Computed values

| Formula | Symmetry | Case | Functional | Remark | Result |
|---|---|---|---|---|---|
| β-Si3N4(0001):F,NH (6.0 and 6.0 nm⁻²) | - | Al atom (bonded to 3 C, and to F of the surface) of intact adsorbed AlEt3, surface concentration Γ = 0.67 nm⁻² | r²SCAN ΔSCF on r²SCAN+rVV10 geometries | not checked against measurements; at best metastable, as a reacted form is lower | Al 2p3/2 binding energy shift with respect to Al bound to 3 C in gas-phase triethylaluminum -1.23 eV; initial-state part of the Al 2p3/2 shift (relative to Al bonded to 3 C in gaseous AlEt3) -0.39 eV; final-state (screening) part of the Al 2p3/2 shift (relative to Al bonded to 3 C in gaseous AlEt3) -0.84 eV |
| cubic Sc2O3 | Ia-3 | Ta on Sc's site, on the 24d site with 6 O neighbours at a mean 2.12 Å | DD-RSH-CAM | spin-orbit coupling matters here, and is left out; less sure for a partly filled d or f shell; the host's gap may be too wide | (-1/-2) CTL above the VBM 6.58 eV; (-1/-2) CTL below the CBM 0.70 eV; (-2/-3) CTL above the VBM 6.97 eV; (-2/-3) CTL below the CBM 0.31 eV |